{"compound": "(100)-oriented orthorhombic CaHOF surface", "space_group": "Pmn2_1", "system": "d_slab = 10.6 Å", "method": "HISS", "ionisation energy [eV]": 7.66}
{"compound": "(10-10)-oriented trigonal MgSc2SnO6 surface", "space_group": "P-3m1", "system": "d_slab = 8.7 Å", "method": "LDA", "ionisation energy [eV]": 5.74}
{"compound": "HgNO3I", "space_group": "Pnma", "system": "sheet, 1 layer", "method": "rVV10", "ionisation energy [eV]": 6.62}
{"compound": "(100)-oriented orthorhombic Ga3AlBAs5 surface", "space_group": "Imm2", "system": "d_slab = 7.7 Å", "method": "sX-LDA", "ionisation energy [eV]": 5.28}
{"compound": "ReSeTe", "system": "neutral tellurium on the selenium site (TeSe) (site 2 of 2) in a sheet, periodic cell with 36 atoms", "method": "HSE12s+SOC", "remark": "doubtful", "ionisation energy [eV]": 5.24}
{"compound": "WMoVSe6", "system": "freestanding sheet", "method": "HSEsol", "remark": "doubtful: the k-mesh, or the interpolation on it, may be too coarse", "ionisation energy [eV]": 5.90}
{"compound": "(100)-oriented orthorhombic ordered Cd0.2Zn0.8S0.6Te0.4 surface", "space_group": "Imm2", "system": "d_slab = 8.1 Å", "method": "r²SCAN+D3(BJ)-ATM", "ionisation energy [eV]": 5.50}
{"compound": "(100)-oriented tetragonal Cs2MgCl4 surface", "space_group": "I4/mmm", "system": "d_slab = 12.6 Å", "method": "PBEsol", "ionisation energy [eV]": 5.75}
{"compound": "(110)-oriented monoclinic Mg2Si3O8 surface", "space_group": "C2/m", "system": "d_slab = 9.4 Å", "method": "optB88-vdW", "ionisation energy [eV]": 7.73}
{"compound": "CdZnS2", "space_group": "Pmn21", "system": "(110) surface, 6.8 Å film", "method": "r2SCAN", "ionisation energy [eV]": 6.21}
{"compound": "(010)-oriented orthorhombic WVO4 surface", "space_group": "Pbcn", "system": "d_slab = 5.5 Å", "method": "HSE06", "remark": "not the ground state", "ionisation energy [eV]": 5.88}
{"compound": "Sn2NiF6", "system": "Pt substituting for Ni in a sheet, 1 in 4", "method": "r²SCAN+rVV10", "ionisation energy [eV]": 6.81}
{"compound": "(11-20)-oriented rhombohedral ordered Hg0.4Zn0.6Se0.4Te0.6 surface", "space_group": "R3m", "system": "d_slab = 4.3 Å", "method": "BEEF-vdW", "ionisation energy [eV]": 5.62}
{"compound": "(001)-oriented cubic RuSeTe surface", "space_group": "P2_13", "system": "d_slab = 9.2 Å", "method": "LAK", "ionisation energy [eV]": 4.95}
{"compound": "La4N2O3", "space_group": "C2/m", "system": "(010) surface, 3.7 Å film", "method": "PBEsol", "ionisation energy [eV]": 2.80}
{"compound": "Rb2CaBr4", "space_group": "C2/m", "system": "(001) surface, 8.1 Å film", "method": "PBEsol", "ionisation energy [eV]": 5.52}
{"compound": "(010)-oriented monoclinic ordered Mg0.5Cd0.5S0.25Te0.75 surface", "space_group": "Cm", "system": "d_slab = 8.9 Å", "method": "PBEsol", "ionisation energy [eV]": 5.69}
{"compound": "(11-20)-oriented trigonal CsInBiH surface", "space_group": "P3m1", "system": "d_slab = 9.5 Å", "method": "HSE06", "ionisation energy [eV]": 3.93}
{"compound": "SrCuNiF6", "space_group": "C2", "system": "(100) surface, 10.8 Å film", "method": "r2SCAN", "ionisation energy [eV]": 6.61}
{"compound": "(010)-oriented monoclinic Bi3PS3 surface", "space_group": "P2_1/m", "system": "d_slab = 4.1 Å", "method": "r2SCAN", "ionisation energy [eV]": 5.32}
{"compound": "rhombohedral Na2HfI6", "space_group": "R-3", "system": "freestanding sheet, 2L", "method": "LDA", "ionisation energy [eV]": 6.70}
{"compound": "(010)-oriented monoclinic CuVO3 surface", "space_group": "Cm", "system": "d_slab = 7.8 Å", "method": "vdW-DF2", "ionisation energy [eV]": 5.38}
{"compound": "(110)-oriented cubic ZrRhAs surface", "space_group": "F-43m", "system": "d_slab = 4.3 Å", "method": "HSE06", "ionisation energy [eV]": 4.09}
{"compound": "(001)-oriented monoclinic MoGe2O6 surface", "space_group": "C2/c", "system": "d_slab = 10.6 Å", "method": "HSEsol", "remark": "doubtful: this k-mesh is coarse for a metal", "ionisation energy [eV]": 6.66}